DFT results

According to DFT-PBEsol, CrTaNb (space group Imma, orthorhombic) has an E_form of 0.07 eV/atom.
At the mBEEF level, MgZrNi2 (space group Immm) shows a mean density of states in a window of roughly ±0.4 eV centred on E_F of 0.711 states/eV per atom.